Formula; Space group; System; Method; Remark; Result; expt.
Nb12CoBi3O36; P1; -; DFT-r2SCAN; -; bulk modulus 50 GPa; -
Ga3Sr3N5; P-1; -; DFT-r2SCAN; -; "hydrogenic donor binding energy 12.9 meV; donor Bohr radius 33.2 Å; static permittivity εs in the screened Coulomb potential of a point charge 16.8"; -
Dy2Zr2O7; Fd-3m; -; DFT-HSE06; 4f levels left out; computed energy gap 4.30 eV; -
GaPt6Fe5; Immm; -; DFT-r2SCAN; -; mean atomic volume 14.1 Å3/atom; -
V12Al3C8; P63/mcm; dilute As solute; DFT-r2SCAN; -; "solution energy of As on the C site 2.91 eV; C-site substitutional solution enthalpy of As at solute saturation 4.04 eV; volume change per As atom substituting for C 12.6 Å³"; -
CdCu2GeTe2S2; C2; -; DFT-HSE06; -; computed energy gap 1.13 eV; -
RuLaSi3; I4mm; -; DFT-r2SCAN; -; mean atomic volume 18.1 Å3/atom; -
Re2La3O10; C2/m; -; DFT-r2SCAN; -; "maximum local magnetic moment 0.16 μ_B; saturation magnetization 0.00 T; energy change from FM to the most stable non-FM ordering -4 meV per magnetic atom"; -
GaZnAsS; R3m; point defect Li_Zn; a hydrogen-like model (on r²SCAN's band mass); a hydrogen-like estimate; "depth of the deepest CTL from the closest band edge 0.04 eV; EA − EV 0.04 eV"; -
vysotskite (PdS); P42/m; Sc on Pd's site; a hydrogen-like model (on r²SCAN's band mass); a hydrogen-like estimate; "donor level below the CBM 0.02 eV; depth of the deepest CTL from the closest band edge 0.02 eV"; -
Cr2BaO4; Pmmn; -; DFT-HSE06; -; "computed minimum direct energy gap 4.11 eV; density 5.42 g cm⁻³; decomposition energy (negative if stable) -82 meV/atom"; Cr2BaO4 (orthorhombic): density = 4.9 g/cm³
Ta2SrBaO6; Fm-3m; face: (1 0 0); DFT-r2SCAN; -; "(100) surface energy (lowest-energy termination) 0.36 J m⁻²; electron work function ϕ of the (100) facet in its energetically favoured termination 1.63 eV"; -
BiIn8Ga16Al7O48; C2; -; r²SCAN, without spin-orbit coupling, over all directions; -; average electron effective mass 0.39 m_e; -
W2Nb2Ta; Cmcm; Cr in dilute solid solution; DFT-r2SCAN; -; "dilute heat of solution of Cr 0.33 eV; dissolution energy of chromium at saturation 0.33 eV; misfit volume of Cr -1.4 Å³"; -
MgCo7Si16; Fm-3m; (110) surface, no spin; DFT-r2SCAN; -; surface energy per unit area 1.48 J m⁻²; -
ZrBaTeO6; P312; elements: metals; DFT-r2SCAN; -; formation energy of the most stable exchange antisite pair 0.31 eV; -